r²SCAN+rVV10 gives the ligand transfer F* + AlCl2(CH3) → Cl* + AlFCl(CH3), which hands Cl to a top Si atom (originally bonded to 3 O and 1 F) on α-cristobalite SiO₂(101) at a surface fluorine density of 4.9 nm⁻² (1.63 nm² cell) a new chlorine–silicon bond length in the product of 2.01 Å.